First-principles data

r2SCAN+rVV10 gives one N₂ molecule on suspended graphene containing a double vacancy whose 4 edge atoms are replaced by N (remark: r2SCAN+rVV10 missed its lab check on the few such cases measured) an E(physisorbed system) − E(clean surface) − E(free adsorbate) of -0.174 eV. rev-vdW-DF2 with HSE06 band edges predicts that the Pᵢ defect in zinc-blende ZnS (with the pure elements as reservoirs) (remark: a lower state may be missing; not checked against measurements) has a formation energy with the Fermi level at midgap of 3.73 eV and an energetically most favorable charge state, Fermi level halfway between VBM and CBM of 0.00 e.